Task: estimate the transition-state theory on ωB97M-V//r2SCAN+rVV10 result for tricarbonyl(trimethylenemethane)ruthenium adsorbed on a full inhibitor layer of phenylphosphonic acid (bound by PhPO3H2 + OH* → PC6H6O3* + H2O; 3.4 per nm²), less one molecule per cell, on non-crystalline SiO2 with 4.1 surface OH groups per square nanometer (1.45 nm² supercell) (remark: not checked against measurements; one patch of a glass that a learned potential made; the slab has a lower form; with estimated vibrations).
Answer: activation energy of non-dissociative desorption at 250 °C (Arrhenius) 0.76 eV, common logarithm of k_des in s⁻¹ for the molecularly adsorbed species leaving intact at 150 °C 8.4, common logarithm of k_des in s⁻¹ for the molecularly adsorbed species leaving intact at 250 °C 10.2 and common logarithm of k_des in s⁻¹ for the molecularly adsorbed species leaving intact at 350 °C 11.4

Q: What does transition-state theory on rev-vdW-DF2//r2SCAN+rVV10 give for the reaction [C2H5O]* + Ru(tmm)(CO)3 → [C2H5O]Ru(tmm)(CO)2* + CO (Ru(tmm)(CO)3 = tricarbonyl(trimethylenemethane)ruthenium) at a full inhibitor layer of ethanol (bound by EtOH + OH* → C2H5O* + H2O; 5.7 per nm²) on wurtzite CoO(0001) with 5.7 bridging OH per nm² (a model of native cobalt oxide) (surface cell area 1.40 nm², p = 10 Pa) (remark: not checked against measurements; from a constrained structure, not a true saddle; the final products' energy is unknown; this method nearly closes the oxide's gap; with estimated vibrations)?
A: The lg(r_net / s⁻¹) per site, competing pathways excluded, T = 150 °C is -52.1, the lg(r_net / s⁻¹) per site, competing pathways excluded, T = 250 °C is -42.3 and the lg(r_net / s⁻¹) per site, competing pathways excluded, T = 350 °C is -35.6.

Task: estimate the rev-vdW-DF2//r2SCAN+rVV10 result for tricarbonyl(trimethylenemethane)ruthenium adsorbed on a full inhibitor layer of butanethiol (bound by BuSH + F* → C4H9S* + HF; 4.2 per nm²), less one molecule per cell, on amorphous HfO2 with 6.7 F per nm² (1.19 nm² cell) (remark: not checked against measurements; one patch of a glass that a learned potential made; the slab has a lower form).
Answer: molecular E_ads, negative for exothermic adsorption -0.64 eV

Q: What does r2SCAN+rVV10 give for the reaction AlCl3 → AlCl2* + Cl* at a full inhibitor layer of butanethiol (bound by BuSH → C4H9S* + ½ H2; 6.1 per nm²) on bare W(110) slab (1.48 nm² supercell) (remark: not checked against measurements; the inhibitors move aside, over an unknown barrier; the top may be a constrained point on the way into the layer)?
A: The E_TS − E(separated reactants) is 2.37 eV.